Ta0.58Ge0.25Zn0.09Al0.08Ox glass
functional: r²SCAN with HSE06's shift
remark: a learned potential made the glass
calculated optical band gap (Tauc): 4.90 eV
index of refraction at 633 nm: 1.963

hafnium lutetium oxynitride glass (Hf0.62Lu0.38O0.724N0.724)
functional: r²SCAN with HSE06's shift
remark: a learned potential made the glass
calculated optical band gap (Tauc): 3.19 eV
index of refraction at 633 nm: 2.430